When V₃Se₂S₂ (space group Cm, monoclinic) is calculated with HSE06 (remark: doubtful), the calculated Eg is 0.00 eV.